| Compound | Space group | System | Theory | Density of states within about 0.4 eV of the Fermi energy [states/eV per atom] |
|---|---|---|---|---|
| HfLaGe3 | P63/mmc, No. 194 | neutral helium interstitial defect, 30-atom supercell | TM | 0.263 |
| Rh5Te8 | P-3m1, No. 164 | selenium-for-tellurium substitution (3-fold site), 1/16 substitution | HLE17 | 0.578 |